Within RPBE, Mo substituting for Si at the asymmetric 60° grain boundary (-9 3 4)/(-5 -1 20) in C11b MoSi2 (minimum-energy configuration among those tested, 1.66 antisite atoms/nm²) (remark: not checked against measurements; a lower structure may exist) is found to have a segregation energy from a substitutional site in bulk MoSi2 (negative if bound) (mean per antisite atom) of -3.54 eV.